Calculated properties

ωB97M-V/SMD//B3LYP-D4 with no outer waters run on aqueous [Ag(C2H8N2)(OH)], distorted T-shaped, singlet, ligand bound by 2 amine N; ligand, in any protonation state: ethylenediamine finished: minimum WBI(Ag–N_amine) = 0.06, largest Ag–N(amine) Wiberg bond index of the ligand = 0.24, Ag–hydroxido Wiberg BO = 0.30